{"formula": "trigonal AuInY", "sg": "P31m, trigonal", "case": "neutral Au antisite on the Y site, vs. pure elements, 27 atoms/cell", "xc": "GGA-PBEsol", "defect formation energy [eV]": 2.49}